Computed values

formula, space group, system, method, remark, result, lab value
tetragonal Co₄RuFeSc₂C₂, #139, -, DFT (r2SCAN), -, average DOS within approximately ±0.2 eV of the Fermi level 0.443 states/eV per atom; spin polarisation of the electronic states near the Fermi level 43.66 %; largest atomic spin magnetic moment 1.851 μ_B, -
hexagonal Co₃VB₂, #191, -, r²SCAN+rVV10, -, average DOS within approximately ±0.2 eV of the Fermi level 0.702 states/eV per atom, -
tetragonal IrSc₂Mg, #123, -, OFR2, -, average DOS within approximately ±0.2 eV of the Fermi level 0.578 states/eV per atom; average vF 3.998 10⁵ m/s, -
BaMg5Ni2, Immm, -, vdW-DF-C09, -, average DOS within approximately ±0.2 eV of the Fermi level 0.623 states/eV per atom, -
C54 TiGe₂, #70, "+1% biaxial strain in the (010) plane, other dimensions held", rVV10+SOC, -, average DOS within approximately ±0.2 eV of the Fermi level 0.408 states/eV per atom; strain-induced change in total energy 3.101 meV/atom; average in-plane stress (σxx + σyy)/2 (tensile > 0) 2.932 GPa, -
monoclinic Sn₄LaSr, #10, -, BEEF-vdW, doubtful: it relaxed to a cell whose proportions differ from the given one's by over 8%, average DOS within approximately ±0.2 eV of the Fermi level 0.563 states/eV per atom, -
tetragonal Ru₂MoTi, #123, -0.8% biaxial strain in the (100) plane, AM05, "doubtful: the average over energy may be far from the value at the Fermi level itself, and can even change the other way", average DOS within approximately ±0.2 eV of the Fermi level 0.762 states/eV per atom, -
cubic Cd₃SbBr₃, #221, -3.6% biaxial strain in the (111) plane, DFT (LDA), -, average DOS within approximately ±0.2 eV of the Fermi level 0.188 states/eV per atom, -
MnRh2Si, Fm-3m, -, hybrid DFT (HSE06), -, average DOS within approximately ±0.2 eV of the Fermi level 0.231 states/eV per atom; spin polarisation of the electronic states near the Fermi level 87.48 %; largest atomic spin magnetic moment 4.093 μ_B, -
orthorhombic RuMg₂Ca, #63, -, DFT (PBEsol), -, average DOS within approximately ±0.2 eV of the Fermi level 0.491 states/eV per atom, -
rhombohedral YLuAsSb, #160, on the lattice of LaYAsSb, OFR2, -, average DOS within approximately ±0.2 eV of the Fermi level 0.114 states/eV per atom, -
Ti7Mn2, C2/m, "+1.6% biaxial strain in the (001) plane, other dimensions held", DFT (r2SCAN), -, average DOS within approximately ±0.2 eV of the Fermi level 0.925 states/eV per atom; strain-induced change in total energy 7.549 meV/atom; average in-plane stress (σxx + σyy)/2 (tensile > 0) 5.018 GPa, -
trigonal TaHf₅SiC₃, #156, -, r²SCAN+SOC, -, average DOS within approximately ±0.2 eV of the Fermi level 0.427 states/eV per atom, -
cubic AgPt₄Mg, #216, -, DFT (PBEsol), doubtful, average DOS within approximately ±0.2 eV of the Fermi level 0.482 states/eV per atom, -
orthorhombic HgPbSe₂, #38, at 4 GPa, rev-vdW-DF2, -, average DOS within approximately ±0.2 eV of the Fermi level 0.298 states/eV per atom; average vF 4.643 10⁵ m/s, -
monoclinic Bi₃PtNi, #11, -, hybrid DFT (HSE06), -, average DOS within approximately ±0.2 eV of the Fermi level 0.416 states/eV per atom, -
orthorhombic Ti₃Nb₂ZrGe₂Si, #38, +2.4% biaxial strain in the (010) plane, DFT (PBEsol), -, average DOS within approximately ±0.2 eV of the Fermi level 0.350 states/eV per atom; strain-induced change in total energy 16.58 meV/atom; average in-plane stress (σxx + σyy)/2 (tensile > 0) 6.545 GPa, -
tetragonal NiPt₂Ta, #139, -, rev-vdW-DF2, -, average DOS within approximately ±0.2 eV of the Fermi level 0.426 states/eV per atom; average vF 4.780 10⁵ m/s; ΔE relative to Pmmn 13.65 meV/atom, -
cubic ordered Hf₀.₅Zr₀.₅W₂, #216, -, HSE12s+SOC, -, average DOS within approximately ±0.2 eV of the Fermi level 0.346 states/eV per atom, -
tetragonal Co₂RhMgC, #123, +1.5% biaxial strain in the (001) plane, PBEsol+SOC, -, average DOS within approximately ±0.2 eV of the Fermi level 0.649 states/eV per atom; largest atomic spin magnetic moment 0.530 μ_B; max. abs. orbital moment on a single atom 0.006 μ_B, -
tetragonal Ga₅IrNb, #123, -, DFT (LDA), -, average DOS within approximately ±0.2 eV of the Fermi level 0.476 states/eV per atom, -
monoclinic In₃AsSb₂, #8, +1.6% uniaxial strain along [010], hybrid DFT (HSE06), -, average DOS within approximately ±0.2 eV of the Fermi level 0.337 states/eV per atom, -
trigonal PtSnNbS₆, #156, -, TM, -, average DOS within approximately ±0.2 eV of the Fermi level 0.269 states/eV per atom, -
monoclinic Ni₂VGe, #11, -, BEEF-vdW, -, average DOS within approximately ±0.2 eV of the Fermi level 0.770 states/eV per atom, -
tetragonal HgPb₃Te₄, #123, at 4 GPa, rMS-RPBEl, "doubtful: the average over energy may be far from the value at the Fermi level itself, and can even change the other way", average DOS within approximately ±0.2 eV of the Fermi level 0.325 states/eV per atom, -
tetragonal ordered Nb₀.₈Ta₀.₂C, #87, -, DFT (PBEsol), -, average DOS within approximately ±0.2 eV of the Fermi level 0.355 states/eV per atom; G_VRH 212.8 GPa; Hill-averaged Young's modulus 524.2 GPa; elastic modulus C11 671.7 GPa; elastic modulus C12 165.4 GPa; elastic modulus C13 139.2 GPa, -
L12 Pd₃Fe, -, -0.8% uniaxial strain along [110], HISS, "doubtful: the run may have ended in a false, metastable or unconverged electronic or spin state", average DOS within approximately ±0.2 eV of the Fermi level 0.309 states/eV per atom; spin polarisation of the electronic states near the Fermi level -54.38 %; largest atomic spin magnetic moment 3.928 μ_B; strain-induced change in total energy 0.401 meV/atom, "unstrained Pd3Fe (Cu3Au type, Pm-3m): ordered moment = 3.1 μB (for Fe, atomically ordered, neutron diffraction)"
orthorhombic CuBaSO, #47, "+1.5% uniaxial strain along [001], other dimensions held", vdW-DF3-opt2, -, average DOS within approximately ±0.2 eV of the Fermi level 0.455 states/eV per atom; average vF 4.038 10⁵ m/s; strain-induced change in total energy 0.904 meV/atom; uniaxial stress σ (positive in tension) 1.386 GPa, -
HfAu2, I4/mmm, at 6 GPa, DFT (r2SCAN), -, average DOS within approximately ±0.2 eV of the Fermi level 0.463 states/eV per atom; average vF 3.216 10⁵ m/s, -
hexagonal PbAgSr, #189, -, vdW-DF2, -, average DOS within approximately ±0.2 eV of the Fermi level 0.521 states/eV per atom, -
tetragonal Au₆NiPd, #139, -, DFT (PBEsol), -, average DOS within approximately ±0.2 eV of the Fermi level 0.500 states/eV per atom, -
rhombohedral In₅N₂PAs₂, #160, -, MS0, -, average DOS within approximately ±0.2 eV of the Fermi level 0.079 states/eV per atom, -